Calculated properties

| Crystal | Case | Method | Restoring force on the WF group at t = 16.11 fs [eV/Å] | Restoring force on the WF group at t = 33.52 fs [eV/Å] | Restoring force on the WF group at t = 51.32 fs [eV/Å] | Restoring force on the WF group at t = 74.58 fs [eV/Å] | Restoring force on the WF group at t = 98.11 fs [eV/Å] | Restoring force on the WF group at t = 132.54 fs [eV/Å] |
|---|---|---|---|---|---|---|---|---|
| clean W(110) surface after addition of 4.7 F/nm² | recoil ejection of WF from the surface, single trajectory, E_recoil = 11.75 eV, whole-group kick of WF (shared ligands counted) outward along the normal, 10 W-W + 1 W-F + 1 F-W anchoring bonds, W depth 1.52 Å below the highest atom, 0.85 nm² cell at 0 K | r²SCAN molecular dynamics | 3.91 | 4.19 | 3.54 | 3.45 | 2.85 | 2.18 |